Simulation summary

formula & case & method & remark & binding energy to the surface (negative if bound) [eV] \\
\hline
SiMe2(NMe2)2 adsorbed on amorphous HfO2 with 6.7 F per nm² & coverage 0.84 per nm², intact & HSE06-D3//r2SCAN+rVV10 & not checked against measurements; one small patch, and a learned potential made the glass; the surface is metastable, as it has a lower form & -1.96 \\
NO on the GaN(0001) surface with 3/4 ML NH$_{2}$ and 1/4 ML NH$_{3}$ on the top Ga atoms & coverage 0.95 per nm², intact & rev-vdW-DF2//r2SCAN+rVV10 & not checked against measurements; the slab has an unscreened polarization field & -0.20 \\